Simulation summary

crystal  space group  system  theory  result
natisite-type Na2TiGeO5  -  temperature: 300, mass of: Na, mass: 6.0  Boltzmann equation in r2SCAN, with Na's mass set to 6  mean width of the phonons, as a share of their frequency, at 300 K by the Boltzmann equation in r2SCAN, with one element's mass changed 14.85 %
La2ReO5  I4/m  -  hybrid DFT (HSE06)  computed band gap 2.13 eV
Ti4As3  I-43d  -  r2SCAN+rVV10  bulk modulus 145 GPa
pyrochlore Y2Hf2O7  -  -  DD-RSH-CAM with spin-orbit coupling  computed excess of the least direct gap over the band gap by DD-RSH-CAM 0.00 eV